DFT results

| formula | case | theory | remark | result |
|---|---|---|---|---|
| atomic H adsorbed on Ru(0001) precovered with 0.6 cymene per nm² | 1.59 nm² cell, cymene: p-cymene | rev-vdW-DF2 | this method missed its lab check on clean surfaces; the clean surface's cell may differ in width | change in adsorption energy relative to the clean surface (positive = weaker binding) 0.06 eV |
| Si(001)-(2×1), otherwise clean, 1 subsurface P atom under the site | reaction PH2* → PH* + H* (decomposition of an adsorbed fragment; the group's H moves to a surface Si atom that is two bonds from its site, and its P atom bonds to a surface Si atom that is two bonds from its site) at the two atoms of one dimer (Si-PH2 and Si-H), lateral cell area of 2.36 nm² | transition-state theory on rev-vdW-DF2//r2SCAN+rVV10 | r2SCAN+rVV10 missed its lab check on barriers; a bare dimer is flat rather than buckled in some state | base-10 logarithm of the barrier-crossing rate constant in s⁻¹ at 400 °C 7.1; base-10 logarithm of the barrier-crossing rate constant in s⁻¹ at 600 °C 8.3; base-10 logarithm of the barrier-crossing rate constant in s⁻¹ at 800 °C 9.1; base-10 logarithm of the barrier-crossing rate constant in s⁻¹ at 1000 °C 9.7 |
| a-In–Ga–Zn–O with cation ratio In:Ga:Zn = 1:3:2 | O atom (neighbours Ga at 1.86 Å (which has 4 O), In at 2.13 Å (4 O), In at 2.24 Å (6 O); 2.14 Å from the defect) at an O vacancy holding one H (charge 0; as H on metal; the missing O was bonded to 1 In, 1 Ga and 2 Zn; nearest metals Ga at 1.6 Å, Zn at 1.9 Å, In at 2.6 Å, Zn at 2.6 Å and Zn at 3.6 Å) | HSE06 on r2SCAN geometries | a learned potential made the glass; it may ionize in a larger cell; this form is never the stable one in HSE06 | s-projected atomic spin population (PAW sphere) 0.008 electrons; p component of the local spin magnetization in the PAW sphere 0.091 electrons |
| ZnO | point defect Mn(Zn), N↑ − N↓ equivalent to 3 μB at q = +2 and 4 μB at q = +1 | r²SCAN | one charge would lose its carrier to a band; such values missed their lab check | effective vibrational quantum ħΩ at charge +2 along the generalized coordinate Q between charge states +2 and +1 41 meV; lattice relaxation energy in charge state +1, starting from the relaxed structure of charge state +2 0.95 eV; Huang–Rhys factor for lattice relaxation after the charge-state change +2 → +1, evaluated in charge state +1 20; effective vibrational quantum ħΩ at charge +1 along the generalized coordinate Q between charge states +2 and +1 43 meV |